{"compound": "pristine MgO(100)", "system": "surface Mg atom (bonded to 5 O, and to N of the adsorbate; level with the adsorbate-free surface's top heavy atom) beside intact adsorbed trisilylamine, coverage 0.71 per nm²", "method": "r²SCAN on r²SCAN+rVV10 geometries", "remark": "at best metastable, as a reacted form is lower", "ground-state q_Bader(Mg) [e]": 1.67, "Bader charge of Mg with the core hole (hole charge included) [e]": 2.27}
{"compound": "free-standing pristine h-BN monolayer with one Mg adatom", "system": "where it lands", "method": "r²SCAN+rVV10", "atoms-in-molecules (AIM) charge on Mg [e]": 0.06, "μ_Mg (Hirshfeld) [μ_B]": 0.00, "net spin moment [μ_B]": 0, "nearest-neighbor Mg–B distance [angstrom]": 3.80, "nearest-neighbor Mg–N distance [angstrom]": 3.80}